Ni substituting for Si at the Σ5 (310)[001] symmetric tilt grain boundary in fluorite NiSi2, substituting on the most compressed Si site, one antisite atom per 0.92 nm² by DFT (r2SCAN) (remark: not checked against measurements) => impurity segregation energy with respect to a substitutional lattice site in bulk NiSi2 (negative if bound) 0.87 eV